First-principles data

Ca-Mg-Ni compound CaMgNi in P-62m; r²SCAN; Bader volume averaged over Ca sites: 14.9 Å³; Bader volume averaged over Mg sites: 10.1 Å³; Bader volume averaged over Ni sites: 37.7 Å³
Zr-Pd-Zn-Al compound ZrPdZnAl in F-43m; r²SCAN; Bader volume averaged over Zr sites: 13.9 Å³; Bader volume averaged over Pd sites: 22.8 Å³; Bader volume averaged over Zn sites: 17.1 Å³; Bader volume averaged over Al sites: 11.7 Å³
lithium strontium germanide (Li2Sr2Ge3) in Cmcm; r²SCAN; Bader volume averaged over Li sites: 4.0 Å³; Bader volume averaged over Sr sites: 20.6 Å³; Bader volume averaged over Ge sites: 38.2 Å³
Ba3ZnRuIrO9 in P-3m1; r²SCAN; Bader volume averaged over Ba sites: 21.9 Å³; Bader volume averaged over Zn sites: 8.3 Å³; Bader volume averaged over Ru sites: 9.7 Å³; Bader volume averaged over Ir sites: 11.1 Å³; Bader volume averaged over O sites: 12.3 Å³
Sc-Mg-In compound ScMg2In in P4/mmm; r²SCAN; Bader volume averaged over Sc sites: 14.9 Å³; Bader volume averaged over Mg sites: 13.8 Å³; Bader volume averaged over In sites: 45.5 Å³
ZrMoCr4 in F-43m; r²SCAN; Bader volume averaged over Zr sites: 13.1 Å³; Bader volume averaged over Mo sites: 18.2 Å³; Bader volume averaged over Cr sites: 13.3 Å³
zinc indium antimonide (ZnInSb2) in I-42d; r2SCAN+rVV10; Bader volume averaged over Zn sites: 19.1 Å³; Bader volume averaged over In sites: 27.4 Å³; Bader volume averaged over Sb sites: 38.1 Å³
Ca6P2NS in P21/c; r²SCAN; Bader volume averaged over Ca sites: 15.2 Å³; Bader volume averaged over P sites: 44.2 Å³; Bader volume averaged over N sites: 22.3 Å³; Bader volume averaged over S sites: 33.6 Å³